Calculated properties

Na2LiAlP2 (No. 72) by r2SCAN+rVV10 → calculated density 2.09 g/cm^3, formation energy with respect to competing phases 7 meV/atom, E_coh per atom 3.22 eV/atom
MnRuP (No. 62) by r2SCAN meta-GGA → calculated density 7.67 g/cm^3, formation energy with respect to competing phases -162 meV/atom, E_coh per atom 4.98 eV/atom, DOS at EF 0.05 per eV per atom